Computed values

| Formula | Symmetry | Functional | Result |
|---|---|---|---|
| defect chalcopyrite mercury indium selenide | - | HSE06 with spin–orbit coupling | 900 K intrinsic carrier concentration 5.4e+15 cm⁻³ |
| CaPbO$_3$ (calcium metaplumbate) | Pnma | HSE06 with spin–orbit coupling | 900 K intrinsic carrier concentration 2.5e+15 cm⁻³ |
| BaGaGeH | P3m1 | HSE06 with spin–orbit coupling | 600 K intrinsic carrier concentration 6.8e+15 cm⁻³; 900 K intrinsic carrier concentration 2.7e+17 cm⁻³ |
| C$_8$HCsN$_4$O$_2$ | P-1 | r2SCAN with spin–orbit coupling | 900 K intrinsic carrier concentration 2.1e+16 cm⁻³ |